Calculated properties

Crystal & Symmetry & System & Theory & Result \\
\hline
In$_5$GaSb$_6$ & P-4m2 & - & SCAN+rVV10 & volume 33 Å³ per atom \\
W$_2$SnS$_3$Se$_3$ & Cm & +1.6% (001) biaxial strain, out-of-plane dimension fixed & r²SCAN50 & computed smallest direct gap 2.517 eV \\